DFT results

GeSc₂SiZn₂ (P6̄m2) by PET-OMat-S (machine-learned potential) → G_Hill 49.61 GPa, Young's modulus (Voigt–Reuss–Hill average) 124.8 GPa, c11 174.3 GPa, c12 63.61 GPa, c13 66.06 GPa, c33 84.75 GPa
Al₂GeMnO₆ (R3), at the lattice parameters of MnAl₂SnO₆ by PBEsol → G_Hill 85.12 GPa, Young's modulus (Voigt–Reuss–Hill average) 216.8 GPa, c11 309.8 GPa, c12 122.0 GPa, c13 72.34 GPa, c33 291.7 GPa
CMn₂RuZn (P4/mmm) by PET-OMat-S (machine-learned potential) (remark: not the ground state) → G_Hill 71.35 GPa, Young's modulus (Voigt–Reuss–Hill average) 179.2 GPa, c11 220.9 GPa, c12 8.65 GPa, c13 81.63 GPa, c33 407.7 GPa
Cd₂O₃Sn (P3̄m1) by MACE-MPA-0 (machine-learned potential) → G_Hill 33.62 GPa, Young's modulus (Voigt–Reuss–Hill average) 91.70 GPa, c11 148.7 GPa, c12 83.68 GPa, c13 94.35 GPa, c33 174.5 GPa
GeO₂S₂Sr₂ (C2/m) by PBEsol+D3 → G_Hill 39.29 GPa, Young's modulus (Voigt–Reuss–Hill average) 99.90 GPa, ν (Hill average) 0.271, longitudinal wave velocity of the polycrystalline aggregate 5.254 km/s, polycrystalline shear wave velocity 2.943 km/s
AsBi₂In₈P₃ (Pm) by PET-MAD-S 1.6 (machine-learned potential) → G_Hill 15.77 GPa, Young's modulus (Voigt–Reuss–Hill average) 42.83 GPa, ν (Hill average) 0.358, longitudinal wave velocity of the polycrystalline aggregate 3.176 km/s, polycrystalline shear wave velocity 1.494 km/s, elastic Debye temperature θD 170.6 K
AgMo (Pmma) by EAM (force field) → G_Hill 35.71 GPa, Young's modulus (Voigt–Reuss–Hill average) 98.55 GPa, ν (Hill average) 0.380, longitudinal wave velocity of the polycrystalline aggregate 4.352 km/s, polycrystalline shear wave velocity 1.916 km/s, elastic Debye temperature θD 248.5 K
CaCl₆SbTl (P312) by PET-OMat-S (machine-learned potential) → G_Hill 5.15 GPa, Young's modulus (Voigt–Reuss–Hill average) 13.75 GPa, c11 27.93 GPa, c12 16.71 GPa, c13 9.51 GPa, c33 12.88 GPa
C₁₄H₄Te₁₂ (P2₁) by PET-OMat-S+D3(BJ) (machine-learned potential) → G_Hill 10.41 GPa, Young's modulus (Voigt–Reuss–Hill average) 24.76 GPa, ν (Hill average) 0.189
Cu₂MgNZn (P4/mmm) by MACE-MPA-0 (machine-learned potential) (remark: doubtful: it relaxed to a cell whose proportions differ from the given one's by over 8%) → G_Hill 20.06 GPa, Young's modulus (Voigt–Reuss–Hill average) 55.98 GPa, c11 153.2 GPa, c12 79.38 GPa, c13 67.79 GPa, c33 95.85 GPa
Li2Al2GeO6 (C2/m) by SevenNet-l3i5 (machine-learned potential) → G_Hill 67.13 GPa, Young's modulus (Voigt–Reuss–Hill average) 168.2 GPa, ν (Hill average) 0.253, longitudinal wave velocity of the polycrystalline aggregate 7.310 km/s, polycrystalline shear wave velocity 4.204 km/s, elastic Debye temperature θD 658.6 K
Au₂Li₇ (P3̄1m) by SevenNet-l3i5 (machine-learned potential) → G_Hill 7.64 GPa, Young's modulus (Voigt–Reuss–Hill average) 20.90 GPa, c11 37.50 GPa, c12 19.22 GPa, c13 16.34 GPa, c33 65.54 GPa